First-principles data

At the TASK level, an S vacancy near the interface of amorphous HfO2 on monolayer MoS2 (1.5 Å into the monolayer MoS2 from interface 2, at a site bonded to 3 Mo) (remark: one site in one model; a broken-symmetry spin state; the same calculation in HSE06 missed its lab check) shows a Fermi level at the 0/-1 charge-state crossover, relative to the monolayer MoS2 VBM of 1.45 eV.